First-principles data

1. La2Fe2Al2C [C2/m], (010) surface, 10.5 Å film: HSE electronic density of states near the Fermi level (within about 0.2 eV) 0.373 states/eV per atom
2. Nb2Mo [I4/mmm], (001) surface, slab thickness = 14.6 Å: GGA-PBEsol electronic density of states near the Fermi level (within about 0.2 eV) 1.032 states/eV per atom